Calculated properties

HISS run on CdHgSBr in Cmmm, no. 65, on the r2SCAN+rVV10 structure finished: computed band gap = 0.0 eV; vs experiment: CdHgSBr (orthorhombic): band gap = 2.41 eV
SCAN run on monoclinic perovskite bismuth manganite in C2/c, no. 15 finished: formation energy = -1.6 eV per atom